Within PBEsol, Au replacing Ni (site 3 of 4) in CoPdNi (space group P3m1) (doped with 8.33% gold) is found to have a mean density of states in a window of roughly ±0.4 eV centred on EF of 1.177 states/eV per atom, a DOS spin polarization near EF of -58.74 %, a net spin magnetisation per cell of 31.85 μB and a maximum atom-resolved spin moment of 1.893 μB.